| crystal | symmetry | case | method | remark | result |
|---|---|---|---|---|---|
| Tm₂RuAl | P4/mmm, No. 123 | - | r²SCAN | 4f moments left out | magnetic moment 0.00 μ_B/atom |
| Li₂Zn₁₁Ni₉Mn₂O₂₄ | P3̄m1, No. 164 | - | r2SCAN+U | - | mean atomic volume 9.5 Å³/atom |
| TiSn₂(112̄0) | P6₂22, No. 180 | - | r²SCAN | - | WF 4.12 eV |
| YPt₄Cu₆Au₂ | Immm, No. 71 | - | r²SCAN | - | mean atomic volume 14.7 Å³/atom |
| Ni₁₆Be₁₆H | I4/mmm, No. 139 | spin-unpolarized | r²SCAN | - | mean atomic volume 8.5 Å³/atom |
| W₃SbSe₅ | Cm, No. 8 | - | r2SCAN+rVV10, with faces that a learned potential relaxed and DFT didn't | - | 5 nm particle formation energy from slabs optimized with a machine learning potential rather than DFT -0.267 eV atom⁻¹ |
| Re₃ON | P3̄m1, No. 164 | - | r²SCAN | - | mean atomic volume 11.8 Å³/atom |
| Zr₃InC₂Bi(0001) | P3m1, No. 156 | - | r²SCAN | - | surface energy 0.22 J m-2 |